compound  space group  functional  volume per atom [Å³ per atom]
trigonal Mg₂Hf₄N  #164  r2SCAN  19.5
triclinic Cs₈Pb₇SnO₁₂  #1  HSE06  34.6
Ba4Zn4Ge19  R3c  SCAN  23.0
rhombohedral Mg₂Cr₃N₅  #166  r2SCAN  9.1
LiSbN2  I41/amd  r²SCAN+rVV10  10.7
triclinic AuTa₁₆Mo₇O₄₈  #2  r²SCAN+U  12.0
orthorhombic CuRuO₄  #65  r2SCAN  10.1
cubic Sc₄CuAu₃  #229  r2SCAN  18.8